{"compound": "third intermediate in the aqueous cleavage of the Si-N bond of Si(NH2)2F-NH2 (a cluster model of silicon nitride) by F⁻", "system": "3 further explicit waters, etchant at 1 mol/L, associative path; at this point: adduct", "method": "ωB97M-V/SMD//B3LYP-D4", "Wiberg bond index (WBI) for the Si-N bond to the departing group": 0.38, "IAO charge on the central Si atom [e]": 1.80, "leaving N atom charge (IAO) [e]": -0.77, "Wiberg bond order (WBO) of the new silicon–oxygen bond": 0.71}
{"compound": "second transition state in the aqueous cleavage of the Si-N bond of SiF3-N(SiH3)2 (a cluster model of silicon nitride) by F⁻ with NH4⁺", "system": "3 further explicit waters, etchant at 1 mol/L, its parts already together, associative path; at this point: Si-O forms", "method": "ωB97M-V/SMD//B3LYP-D4", "Wiberg bond index (WBI) for the Si-N bond to the departing group": 0.69, "IAO charge on the central Si atom [e]": 1.97, "leaving N atom charge (IAO) [e]": -1.32, "Wiberg bond index (WBI) for the incipient Si–O bond": 0.08}
{"compound": "the first transition state in the aqueous cleavage of the Si-N bond of Si(NH2)(OH)2-NHSiH3 (a cluster model of silicon nitride) by OH⁻", "system": "3 further explicit waters, etchant at 1 mol/L, associative path; at this point: Si-O forms", "method": "ωB97M-V/SMD//B3LYP-D4", "Wiberg bond index (WBI) for the Si-N bond to the departing group": 0.75, "IAO charge on the central Si atom [e]": 1.83, "leaving N atom charge (IAO) [e]": -1.20, "Wiberg bond index (WBI) for the incipient Si–O bond": 0.14}
{"compound": "the first intermediate in the aqueous cleavage of the Si-N bond of Si(NH2)3-NHSiH3 (a cluster model of silicon nitride) by water (helped by H3PO4)", "system": "3 further explicit waters, etchant at 1 mol/L, associative path; at this point: adduct", "method": "ωB97M-V/SMD//B3LYP-D4", "Wiberg bond index (WBI) for the Si-N bond to the departing group": 0.69, "IAO charge on the central Si atom [e]": 1.71, "leaving N atom charge (IAO) [e]": -1.16, "Wiberg bond order (WBO) of the new silicon–oxygen bond": 0.42}
{"compound": "the third transition state in the aqueous cleavage of the Si-N bond of Si(OSiH3)2(NH2)-NHSiH3 (a cluster model of silicon oxynitride) by water", "system": "3 further explicit waters, in pure water, associative path; at this point: Si-N breaks", "method": "ωB97M-V/SMD//B3LYP-D4", "Wiberg bond index (WBI) for the Si-N bond to the departing group": 0.20, "IAO charge on the central Si atom [e]": 1.84, "leaving N atom charge (IAO) [e]": -0.96}
{"compound": "first transition state in the aqueous cleavage of the Si-N bond of Si(OSiH3)2(NH2)-NHSiH3 (a cluster model of silicon oxynitride) by OH⁻", "system": "3 further explicit waters, etchant at 1 mol/L, associative path; at this point: Si-O forms", "method": "ωB97M-V/SMD//B3LYP-D4", "Wiberg bond index (WBI) for the Si-N bond to the departing group": 0.77, "IAO charge on the central Si atom [e]": 1.82, "leaving N atom charge (IAO) [e]": -1.19, "Wiberg bond index (WBI) for the incipient Si–O bond": 0.10}
{"compound": "the third transition state in the aqueous cleavage of the Si-N bond of SiF3-NHSiH3 (a cluster model of silicon nitride) by water (helped by H3PO4)", "system": "3 further explicit waters, etchant at 1 mol/L, associative path; at this point: Si-O forms", "method": "ωB97M-V/SMD//B3LYP-D4", "Wiberg bond index (WBI) for the Si-N bond to the departing group": 0.48, "IAO charge on the central Si atom [e]": 1.99, "leaving N atom charge (IAO) [e]": -0.94, "Wiberg bond index (WBI) for the incipient Si–O bond": 0.07}
{"compound": "first intermediate in the aqueous cleavage of the Si-N bond of Si(CH3)(NH2)2-NHSiH3 (a cluster model of SiCN) by acid hydrolysis with H3O⁺", "system": "3 further explicit waters, etchant at 1 mol/L, associative path; at this point: adduct", "method": "ωB97M-V/SMD//B3LYP-D4", "Wiberg bond index (WBI) for the Si-N bond to the departing group": 0.78, "IAO charge on the central Si atom [e]": 1.65, "leaving N atom charge (IAO) [e]": -1.18, "Wiberg bond order (WBO) of the new silicon–oxygen bond": 0.38}
{"compound": "second reaction intermediate for cleavage of the Si–N bond in Si(OH)2F-NHSiH3 (silicon nitride cluster model) by HF2⁻ in aqueous solution", "system": "3 further explicit waters, etchant at 1 mol/L, associative path; at this point: adduct", "method": "ωB97M-V/SMD//B3LYP-D4", "Wiberg bond index (WBI) for the Si-N bond to the departing group": 0.38, "IAO charge on the central Si atom [e]": 1.95, "leaving N atom charge (IAO) [e]": -0.95}
{"compound": "intermediate in the aqueous cleavage of the Si-N bond of Si(OH)2-NH in the ring Si(OH)2NH(SiH2NH) (a cluster model of silicon nitride) by water", "system": "3 further explicit waters, in pure water, associative path; at this point: adduct", "method": "ωB97M-V/SMD//B3LYP-D4", "Wiberg bond index (WBI) for the Si-N bond to the departing group": 0.35, "IAO charge on the central Si atom [e]": 1.78, "leaving N atom charge (IAO) [e]": -0.96}
{"compound": "first transition state in the aqueous cleavage of the Si-N bond of Si(NHSiH3)3-NH2 (a cluster model of silicon nitride) by two HF", "system": "3 further explicit waters, etchant at 1 mol/L, its parts already together, associative path; at this point: Si-F forms", "method": "ωB97M-V/SMD//B3LYP-D4", "Wiberg bond index (WBI) for the Si-N bond to the departing group": 0.53, "IAO charge on the central Si atom [e]": 1.74, "leaving N atom charge (IAO) [e]": -0.77, "Wiberg bond index (WBI) for the incipient Si–F bond": 0.16}
{"compound": "the seventh transition state in the aqueous cleavage of the Si-N bond of Si(NH2)3-NHSiH3 (a cluster model of silicon nitride) by acid hydrolysis with H3O⁺", "system": "3 further explicit waters, etchant at 1 mol/L, associative path; at this point: Si-N breaks", "method": "ωB97M-V/SMD//B3LYP-D4", "Wiberg bond index (WBI) for the Si-N bond to the departing group": 0.19, "IAO charge on the central Si atom [e]": 1.77, "leaving N atom charge (IAO) [e]": -0.98}